## SrAlB2O6 in R-3
DFT (PBEsol) results
V/N: 10.8 Å³ per atom